DFT results

lead telluride (PbTe) (Cmcm, No. 63) was studied in r2SCAN+rVV10 shifted to the HSE06 gap, where its refractive index along the a axis at 589 nm equals 8.22, its refractive index at 589 nm for light polarized along b equals 5.52 and its refractive index n in the crystallographic c direction at λ = 589 nm equals 7.78. In experiments on PbTe (Fm-3m), the refractive index is 5.5 (infrared, over 3.5-40 um) and the refractive index is 5.48 (at 18520 nm). Hf4ZnGa11 (P4mm) was studied in r2SCAN, where its volume-specific absorption cross-section σ_abs/V of a small sphere in H₂O (400–700 nm) equals 8.3 μm²/μm³ and its volume-specific absorption cross-section σ_abs/V of a small sphere in H₂O (700–1350 nm) equals 3.6 μm²/μm³.